First-principles data

vdW-DF-cx run on cubic intermetallic Ta2WRh (space group Fm-3m) finished: elastic stiffness constant C44 = 109.8 GPa, Voigt-Reuss-Hill Poisson ratio ν_VRH = 0.327, polycrystalline P-wave velocity = 4.909 km/s, transverse wave speed cT in a polycrystalline solid = 2.489 km/s, ΘD (elastic) = 328.1 K
PET-MAD-S 1.6 (machine-learned potential) run on rhombohedral In3Ga3AlAs7 (indium gallium aluminum arsenide) (space group R3m) finished: elastic stiffness constant C44 = 28.80 GPa, Voigt-Reuss-Hill Poisson ratio ν_VRH = 0.273, Vickers hardness HV from an empirical formula = 4.841 GPa, polycrystalline P-wave velocity = 4.442 km/s, transverse wave speed cT in a polycrystalline solid = 2.484 km/s, ΘD (elastic) = 280.7 K
MACE-MPA-0 (machine-learned potential) run on trigonal Sc2O2Se (space group P-3m1) finished: elastic stiffness constant C44 = 81.98 GPa, Voigt-Reuss-Hill Poisson ratio ν_VRH = 0.255, polycrystalline P-wave velocity = 6.968 km/s, transverse wave speed cT in a polycrystalline solid = 3.994 km/s, ΘD (elastic) = 540.2 K
PET-OMat-S (machine-learned potential) run on trigonal intermetallic Sr2Zn3 (space group P-3m1) finished: elastic stiffness constant C44 = 7.62 GPa, Voigt-Reuss-Hill Poisson ratio ν_VRH = 0.352, polycrystalline P-wave velocity = 2.949 km/s, transverse wave speed cT in a polycrystalline solid = 1.408 km/s, ΘD (elastic) = 151.3 K
PET-MAD-S 1.6 (machine-learned potential) run on ScMo5 (space group P4/mmm) finished: elastic stiffness constant C44 = 82.64 GPa, Voigt-Reuss-Hill Poisson ratio ν_VRH = 0.274, polycrystalline P-wave velocity = 5.766 km/s, transverse wave speed cT in a polycrystalline solid = 3.217 km/s, ΘD (elastic) = 418.1 K
MACE-MPA-0 (machine-learned potential) run on rhombohedral GaAlNP (space group R3m) finished: elastic stiffness constant C44 = 39.66 GPa, Voigt-Reuss-Hill Poisson ratio ν_VRH = 0.291, Vickers hardness HV from an empirical formula = 6.469 GPa, polycrystalline P-wave velocity = 6.272 km/s, transverse wave speed cT in a polycrystalline solid = 3.402 km/s, ΘD (elastic) = 449.5 K
BEEF-vdW run on cubic intermetallic SrLaInSn (space group F-43m) finished: elastic stiffness constant C44 = 28.61 GPa, Voigt-Reuss-Hill Poisson ratio ν_VRH = 0.314
MACE-MPA-0 (machine-learned potential) run on tetragonal AgCuNiSnTe4 (space group I-4) finished: elastic stiffness constant C44 = 19.37 GPa, Voigt-Reuss-Hill Poisson ratio ν_VRH = 0.366, polycrystalline P-wave velocity = 3.238 km/s, transverse wave speed cT in a polycrystalline solid = 1.490 km/s, ΘD (elastic) = 162.2 K